{"compound": "Cr5 In2 Ti1", "space_group": "P-4m2", "method": "PET-OMat-S (machine-learned potential)", "Hill-averaged shear modulus G_H [GPa]": 47.53, "VRH Young's modulus [GPa]": 123.9, "elastic stiffness c11 [GPa]": 213.1, "elastic stiffness c12 [GPa]": 30.12, "elastic stiffness c13 [GPa]": 64.87, "elastic stiffness c33 [GPa]": 202.9}
{"compound": "Li2 S1", "space_group": "Pnma", "method": "GGA-PBEsol", "Hill-averaged shear modulus G_H [GPa]": 25.26, "VRH Young's modulus [GPa]": 63.52, "relative energy vs. the Fm-3m polymorph [meV/atom]": 42.90, "ν_VRH": 0.257, "polycrystalline longitudinal sound velocity [km/s]": 6.529}